[r2SCAN] hexagonal Zr₉C [P6₃/mmc]: density = 6.37 g/cm3, energy relative to competing phases = 24 meV atom⁻¹, E_coh = 6.08 eV atom⁻¹, density of states at the Fermi level = 0.63 per eV per atom